First-principles data

a free-standing (100) film of 3 cation layers cut from tetragonal (P42/nmc) HfO2, indexed on a 3.6 × 3.6 × 5.2 Å cell, bare by r2SCAN+rVV10 (remark: not checked against measurements; the film left that phase as it relaxed, and what it became depends on the search) → effective coordination number in cation layer 1 (counted from the surface, mean of both faces) 5.1, effective coordination number in cation layer 2 (counted from the surface, mean of both faces) 5.8
unsupported 8-cation-layer (011) slab cleaved from ferroelectric o-Hf0.5Zr0.5O2 (Pca21), c as the polar axis, Hf layers alternating with Zr layers, each surface carrying 5 adsorbed H2O per 37 Å² by r2SCAN+rVV10 (remark: not checked against measurements) → effective coordination number in cation layer 1 (counted from the polarization's positive face) 6.6, effective coordination number in cation layer 2 (counted from the polarization's positive face) 6.9, effective coordination number in cation layer 3 (counted from the polarization's positive face) 6.5, effective coordination number in cation layer 4 (counted from the polarization's positive face) 6.5, effective coordination number in cation layer 5 (counted from the polarization's positive face) 6.4, effective coordination number in cation layer 6 (counted from the polarization's positive face) 6.6
unsupported 10-cation-layer (011) slab cleaved from ferroelectric o-ZrO2 (Pca21), c as the polar axis, unpassivated, surface polarity assigned as cleaved by r2SCAN+rVV10 (remark: not checked against measurements; the film left that phase as it relaxed, and what it became depends on the search) → effective coordination number in cation layer 1 (counted from the polarization's positive face) 5.6, effective coordination number in cation layer 2 (counted from the polarization's positive face) 6.5, effective coordination number in cation layer 3 (counted from the polarization's positive face) 6.3, effective coordination number in cation layer 4 (counted from the polarization's positive face) 6.4, effective coordination number in cation layer 5 (counted from the polarization's positive face) 6.3, effective coordination number in cation layer 6 (counted from the polarization's positive face) 6.3